We ran LAK on r²SCAN geometries on an O atom (bonded to 3 In and 1 Ga at 1.86 to 2.39 Å) in amorphous oxide of In and Ga in the atomic ratio 1:2 (defect-free, quenched sample 4) (remark: such values missed their lab check; a learned potential made the glass) and found that its ¹⁷O NMR quadrupolar coupling parameter C_Q is 2.89 MHz.
When an O atom (bonded to 3 In; 3.30 Å from the defect) at an O vacancy holding one H (charge +1; as H on metal; the missing O was bonded to 4 In; nearest metals In at 2.3 Å, In at 2.4 Å, In at 2.5 Å, In at 2.6 Å and In at 3.5 Å) in In2O3 in the amorphous state is calculated with r²SCAN (remark: such values missed their lab check; a learned potential made the glass), the ¹⁷O NMR quadrupolar coupling parameter C_Q is 5.39 MHz and the electric field gradient asymmetry parameter is 0.70.
We ran r²SCAN on an O atom (bonded to 1 In and 2 Ga; 3.14 Å from the defect) at an O vacancy holding one H (charge -1; as H on metal; the missing O was bonded to 1 In, 2 Ga and 1 Zn; nearest metals Zn at 1.9 Å, Ga at 1.9 Å, In at 2.5 Å, Ga at 2.9 Å and Ga at 3.1 Å) in InGaZnO4 in the amorphous state (remark: such values missed their lab check; a learned potential made the glass; it may ionize in a larger cell; metals trap two of the electrons, and in HSE06 such forms are almost never as stable as charge +1; includes a lasting rearrangement of the glass) and found that its ¹⁷O NMR quadrupolar coupling parameter C_Q is 5.73 MHz and its electric field gradient asymmetry parameter is 0.56.
We ran HSE06 on r²SCAN geometries on an O atom (bonded to 3 Ga; 3.00 Å from the defect) at an O vacancy (charge 0; the missing O was bonded to 2 Ga and 1 Zn; nearest metals Ga at 1.4 Å, Ga at 1.7 Å, Zn at 2.3 Å, Ga at 3.1 Å and Ga at 3.1 Å) in amorphous Ga-Zn oxide (Ga:Zn = 2:1) (remark: such values missed their lab check; a learned potential made the glass) and found that its ¹⁷O NMR quadrupolar coupling parameter C_Q is 5.88 MHz.